At the DFT-PBE level, NiPtMn2 [I4/mmm] (remark: not the ground state; doubtful) shows an energy of mixing from NiMn and PtMn in the P4/mmm structure of 4.914 meV/atom.